Computed values

Task: estimate the r²SCAN ΔSCF on r²SCAN+rVV10 geometries result for a C atom (in a molecule with no bond to the surface; bonded to 3 H and Si; one of 3 alike) of intact adsorbed SiMe3(OEt) on (101) surface of α-cristobalite SiO₂ with a single-silanol density of 4.9 nm⁻² (coverage 0.61 per nm²) (remark: not checked against measurements).
Answer: core-level C 1s binding-energy shift (relative to C bonded to 3 H and Si in gaseous SiMe3(OEt)) -0.08 eV

Task: estimate the HSE06 ΔSCF on r²SCAN+rVV10 geometries result for a C atom (in C9H24HfN3; bonded to 3 H and N; one of 3 alike) of the adsorbed product of the step O-H* + Hf(NEtMe)4 → O-Hf(NEtMe)3* + HNEtMe on hydroxylated monoclinic HfO2(001), with 7.6 bridging OH per nm² (coverage 0.95 per nm²) (remark: not checked against measurements; the product may have lower forms).
Answer: carbon 1s core-electron binding-energy shift relative to C bonded to 3 H and N in gaseous Hf(NEtMe)4, averaged over 4 such atoms -0.66 eV

Q: What does PBEsol ΔSCF on r²SCAN+rVV10 geometries give for a C atom (in C2H10HfN3; bonded to 3 H and N; one of 2 alike) of the adsorbed product of the step N-Hf(NH2)(NMe2)2* + NH3 → N-Hf(NH2)2(NMe2)* + HNMe2 (earlier: Hf(NMe2)4 binds at N-H and loses NMe2 as HNMe2, then NH3 replaces the grafted group's NMe2 with NH2, releasing HNMe2) on Si₃N₄(0001) (β phase, NH₂: 6.0 nm⁻², NH: 6.0 nm⁻²) (coverage 0.67 per nm²) (remark: not checked against measurements; the product may have lower forms)?
A: The C 1s binding-energy shift relative to gas-phase Hf(NMe2)4 (C bonded to 3 H and N), averaged over 8 atoms of this kind is -1.77 eV.